Computed values

formula; space group; case; functional; remark; work function φ [eV]
AuIrTi4; No. 123; (110) slab, 8.6 Å film; DFT (PBEsol); -; 4.11
CoPt2Ni3; P-3m1; (10-10) surface, 9.1 Å film; HSE12s; -; 4.67
Pb2RuNaO6; No. 14; (001) slab, 16.1 Å film; r2SCAN meta-GGA; -; 4.50
Sn2IrEu; No. 63; (010) slab, 16.5 Å film; HISS; -; 3.00
Fe2LaSi; No. 160; (11-20) slab, 7.8 Å film; DFT (PBEsol); -; 3.71
SnRu2U2; No. 127; (100) slab, 3.7 Å film; HSE06 hybrid DFT; -; 3.06
MoVSi; -; (10-10) film, about 12 Å thick (on the ordered crystal's own axes), with Nb for the outermost V; HSE12; -; 4.69
La3Pd6Zn2Al; -; (10-10) film, about 10 Å thick (on the ordered crystal's own axes); r2SCAN meta-GGA; -; 3.52
L12 Pt3Cr; No. 221; (311) slab, 3.5 Å film; r2SCAN meta-GGA; -; 4.94
TiRuCoGe; F-43m; (110) surface, 8.4 Å film; HSE06 hybrid DFT; doubtful; 4.14
Al4AuPd; No. 123; (101) slab, 6.9 Å film; HSE06 hybrid DFT; doubtful; 4.29
Hf4CuP; P4/mcc; (101) surface, 6.0 Å film; r²SCAN+SOC; -; 3.62
GaPtBa; No. 198; (001) slab, 10.2 Å film; r²SCAN+rVV10+SOC; -; 2.98
ZnCuHf; No. 189; (10-10) slab, 11.7 Å film; HSE06 hybrid DFT; -; 3.89
Co3Ga2; P4/mmm; (110) surface, 4.0 Å film; HSE06 hybrid DFT; doubtful: the cells may be in different spin or electronic states, so their differences needn't come from the stated change; 4.34
AgAu5; -; (10-10) film, about 9 Å thick ({11-20} on the underlying hexagonal axes), with Cu for the outermost Au; DFT (PBEsol); -; 4.58